Calculated properties

K<sub>2</sub>O<sub>2</sub>S<sub>2</sub>U (No. 12) by r²SCAN → electrons per atom (filled shells, O 2p) 4.4, band centre from the valence band top (filled shells, O 2p) -3.46 eV, electrons per atom (filled shells, S 3p) 4.7, band centre from the valence band top (filled shells, S 3p) -0.90 eV
O<sub>7</sub>P<sub>2</sub>Ta (No. 4) by r²SCAN → electrons per atom (filled shells, Ta 5d) 2.5, band centre from the valence band top (filled shells, Ta 5d) -5.69 eV, electrons per atom (filled shells, P 3p) 0.9, band centre from the valence band top (filled shells, P 3p) -9.27 eV, electrons per atom (filled shells, O 2p) 4.7, band centre from the valence band top (filled shells, O 2p) -6.96 eV
Mg2RhPt (P4/mmm) by r²SCAN → electrons per atom (filled shells, Rh 4d) 8.9, band centre from the Fermi level (filled shells, Rh 4d) -1.73 eV, electrons per atom (filled shells, Pt 5d) 9.4, band centre from the Fermi level (filled shells, Pt 5d) -3.09 eV
Ga<sub>2</sub>ScZr (No. 38) by r²SCAN → electrons per atom (filled shells, Sc 3d) 1.7, band centre from the Fermi level (filled shells, Sc 3d) -1.32 eV, electrons per atom (filled shells, Zr 4d) 3.0, band centre from the Fermi level (filled shells, Zr 4d) -1.51 eV, electrons per atom (filled shells, Ga 4s) 1.1, band centre from the Fermi level (filled shells, Ga 4s) -6.45 eV